MgO (space group Fm-3m), Pt on Mg's site, charge +2 / DFT-r2SCAN (remark: such values missed their lab check, which had only other elements; the frozen core may make Mg's shifts 10 to 20% too large) / initial-state Mg 2p binding-energy shift from the perfect crystal (mean over 9 atoms 3.0 Å from the defect's centre) 0.84 eV